ZrTa2MoSiGe [C2] by PET-OMAD-S (machine-learned potential) => energy of mixing from ZrTa2MoSi2 and ZrTa2MoGe2 in the Fmm2 structure 4.686 meV/atom
Zr2Ta4Mo2Si3Ge [C2] by MS-PBEl (remark: doubtful: it includes the strain energy of another functional's geometry) => energy of mixing from ZrTa2MoSi2 and ZrTa2MoGe2 in the Fmm2 structure -0.194 meV/atom